Computed values

When monoclinic K2Tb2US6 [C2/m] is calculated with r2SCAN+rVV10 shifted to the HSE06 gap, the long-wavelength index of refraction is 2.06, the high-frequency dielectric constant is 4.26, the refractive index at a wavelength of 589 nm is 2.14, the long-wavelength Δn is 0.158, the birefringence at a wavelength of 589 nm is 0.188 and the V-number is 19.
When monoclinic Tl2Pu2TeSe6 [C2/m] is calculated with r2SCAN+rVV10, the average Bader volume of Tl is 31.6 Å^3, the average Bader volume of Pu is 21.8 Å^3, the average Bader volume of Te is 22.4 Å^3 and the average Bader volume of Se is 34.6 Å^3.
We ran r²SCAN on monoclinic Eu2Mo3O10(SeO3)2·H2O [P2_1/m] and found that its first-neighbor distance r(H–O) is 0.98 angstrom, its first-neighbor distance r(Se–O) is 1.68 angstrom, its first-neighbor distance r(Mo–O) is 1.72 angstrom and its first-neighbor distance r(Eu–O) is 2.24 angstrom.
When Sr2YGaTe5 [Cmc21] is calculated with r2SCAN with spin–orbit coupling, the valence-band spin splitting Δ_v is 0.00 meV, the k-linear spin-splitting coefficient of the valence band is 0.11 eV Å, the spin-orbit-induced spin splitting in the conduction band is 14 meV and the conduction band spin splitting parameter α_c is 0.71 eV Å.